Calculated properties

Task: estimate the r2SCAN result for manganese substituting for titanium (MnTi) in lead zirconate titanate 50/50 [R3m].
Answer: net atomic charge of Mn from Bader analysis, defect charge state +3 2.10 e, net atomic charge of Mn from Bader analysis, defect charge state 0 2.02 e, net atomic charge of Mn from Bader analysis, defect charge state -1 1.84 e and net atomic charge of Mn from Bader analysis, defect charge state -2 1.54 e